Calculated properties

fluorinated monoclinic HfO₂(1̄11) at a coverage of 18.3 F nm⁻², recoil ejection of HfF from the surface, single trajectory, 13.84 eV kick to the whole HfF group along the outward normal (3 Hf-O and 4 Hf-F surface bonds, Hf 1.78 Å below the topmost atom), 1.31 nm² cell at 0 K, fragment taken as the kicked atoms with the ligands they carried, less any lost on the way by r2SCAN molecular dynamics → height of the departing fragment above its starting position at 139.85 fs 3.53 Å, height of the departing fragment above its starting position at 166.85 fs 4.00 Å, height of the departing fragment above its starting position at 196.85 fs 4.51 Å, height of the departing fragment above its starting position at 229.85 fs 5.04 Å
initially bare Al(111), then modified (added Cl: 4.8 per nm²), recoil ejection of AlCl from the surface, kick along the outward normal to the group fragment of 1 Al and 1 Cl as a whole, which has 3 Al-Cl bonds to the surface and whose Al lies 2.08 Å below the highest atom, 0.83 nm² cell at 0 K, one trajectory after a recoil of 6.75 eV, the departing fragment being the kicked atoms with any ligands that hung on them, less any that have broken away by r2SCAN molecular dynamics → height of the departing fragment above its starting position at 12.98 fs 0.57 Å, height of the departing fragment above its starting position at 25.93 fs 1.04 Å, height of the departing fragment above its starting position at 45.68 fs 1.53 Å, height of the departing fragment above its starting position at 207.19 fs 2.07 Å, height of the departing fragment above its starting position at 225.35 fs 2.51 Å, height of the departing fragment above its starting position at 275.06 fs 3.01 Å